DFT-r2SCAN gives Mg2Ge2Sb3P (C2) a hole mass (harmonic mean over directions) of 0.168 m_e.
DFT-HSE06 predicts that SnHg2SiP4 (Aem2) (remark: doubtful: it includes the strain energy of another functional's geometry) has an energy relative to the I-4 order of 27.75 meV/atom.
DFT-PBEsol gives GaZn3Au4Ca2 (P-4m2) a volume of 19.6 Å³ per atom.
DFT-PBEsol predicts that Fe3CrNb2 (P63/mmc) (+2.4% uniaxial strain along [0001]) has a magnetic moment of 0.31 μB per atom.
rSCAN predicts that LaPd2Sb (Fm-3m) has a density of states within about 0.2 eV of the Fermi level of 0.318 states/eV per atom and a mean Fermi velocity of 5.303 10⁵ m/s.
PBEsol+SOC predicts that Ni2Ti (Immm) (on the lattice of VNi2) has a computed band gap of 0.00 eV.
DFT-PBEsol predicts that wurtzite InAs (P63mc) has a shear modulus (Hill average) of 25.43 GPa, a Young's modulus (Hill average) of 66.18 GPa, an elastic constant C11 of 92.07 GPa, an elastic constant C12 of 41.81 GPa, an elastic constant C13 of 30.81 GPa and an elastic constant C33 of 108.8 GPa. In experiments on InAs (F-43m), the shear modulus is 28 GPa and the Young's modulus is 74 GPa.
PET-OMAD-S+D3(BJ) (machine-learned potential) gives MgHgCdS3 (P3m1) a formation energy of -0.79 eV per atom.